Q: What does r2SCAN meta-GGA give for high-temperature Ru2Ge3?
A: The ε∞ (r2SCAN) is 23.10.

Task: estimate the r2SCAN+rVV10 result for AgMg2AlTe4 in #82.
Answer: V/N 31.8 Å³/atom

Q: What does Meep, on r2SCAN with the gap of HSE06 give for Mg4ZnSe5 in #36?
A: The efficiency η of a metalens zone (λ = 633 nm) is 39.7 %.

Task: estimate the r2SCAN meta-GGA result for MnFe4(012) in #69.
Answer: E_surf 2.23 J m-2

Task: estimate the Boltzmann equation in r2SCAN+rVV10, with Hg's mass set to 65.4 result for Ag2HgGeTe4 in I-4 (temperature: 300, mass of: Hg, mass: 65.4).
Answer: orientation-averaged phonon thermal conductivity at 300 K from the Boltzmann transport equation using r²SCAN and a modified mass for one element 0.53 W/mK, r2SCAN Boltzmann-transport lattice thermal conductivity κl along the best-conducting direction at 300 K after mass substitution on one element 0.55 W/mK, smallest principal component of the lattice thermal conductivity tensor at 300 K from the Boltzmann transport equation with r²SCAN and a modified mass for one element 0.48 W/mK, κL,max/κL,min at 300 K (r²SCAN, BTE, mass of one element modified) 1.14, mean phonon thermal conductivity of the isotopically pure crystal at 300 K from the Boltzmann transport equation in r2SCAN, with the mass of one element altered 0.53 W/mK and mean fractional linewidth ⟨Γ/ω⟩ at T = 300 K from the phonon BTE (r2SCAN, one element assigned a different mass) 7.57 %

Task: estimate the HSE06, with r2SCAN's spin-orbit correction result for NaCaBiF6 in #143.
Answer: calculated photodiode Eg 5.37 eV

Q: What does r2SCAN+rVV10 give for BeGeAs2 in #122?
A: The bulk modulus B0 is 79 GPa.

Task: estimate the r2SCAN's bands fitted to HSE06's (with spin-orbit coupling) result for Ag2MgSiTe4 in #121.
Answer: HSE06+SOC band gap of the bands used 1.21 eV